| crystal | method | remark | log10 of the compensating charge per cm³ |
|---|---|---|---|
| Be-doped BAs (10^19.67 cm⁻³) grown at 725 °C with an anion share of 0.6 | VASP (PBEsol) | an upper limit | 12 |
| aluminum-doped 4H-SiC with a doping concentration of 10^18.3 cm⁻³, annealed at 1200 °C after growth at 1700 °C, an anion share of 1 and a hydrogen pressure of 10^−1 bar | Our DFT code (r²SCAN) | hydrogen from H2 or its compound with the anion, whichever gives it the lower chemical potential; an upper limit | 12 |
| WSe2 with 35% WS2, doped with 10^19 cm⁻³ Ta, grown at 525 °C with anion share 0.6 | VASP (PBEsol with hybrid band edges) | an upper limit | 12 |
| Ge_(1−x)Si_x (x = 50%) doped with 10^19.5 cm⁻³ Al and grown at 850 °C | VASP (PBEsol) | an upper limit | 12 |
| Cu2O doped to 10^17.6 cm⁻³ with lithium, grown at 300 °C in 10^0 bar of hydrogen with the anion chemical potential a fraction 1 of the way from the anion-poor to the anion-rich limit, and subsequently annealed at 300 °C | HSE06 defect energies in mass-action equilibrium | hydrogen from H2 or its compound with the anion, whichever gives it the lower chemical potential; an upper limit | 12 |
| Nb-doped MoSe2 (10^19.7 cm⁻³) grown at 1100 °C with an anion share of 0.7 | Our DFT code (r²SCAN) | an upper limit | 12 |
| Ge, doped with 10^20 cm⁻³ Ga, grown at 900 °C | VASP (PBEsol) | an upper limit | 12 |
| MoS2 doped to 10^20.65 cm⁻³ with niobium, grown at 600 °C in 10^−3.5 bar of hydrogen with the anion chemical potential a fraction 0.6 of the way from the anion-poor to the anion-rich limit, and subsequently annealed at 600 °C | Our DFT code (r²SCAN) | hydrogen from H2 or its compound with the anion, whichever gives it the lower chemical potential; an upper limit | 12 |
| Be-doped BP (10^19 cm⁻³) grown at 1100 °C with an anion share of 0.4 | Our DFT code (r²SCAN) | an upper limit | 12 |
| Li-doped SnO (10^17.5 cm⁻³) grown at 400 °C with an anion share of 1 | VASP (PBEsol with hybrid band edges) | an upper limit | 12 |
| synthetic diamond (C) grown at 1700 °C and containing beryllium impurities at 10^19 per cm³ | VASP (PBEsol) | an upper limit | 12 |
| GaAs doped to 10^16.6 cm⁻³ with zinc, grown at 600 °C in 10^−1 bar of hydrogen with the anion chemical potential a fraction 0.5 of the way from the anion-poor to the anion-rich limit, and subsequently annealed at 450 °C | VASP (PBEsol) | an upper limit | 12 |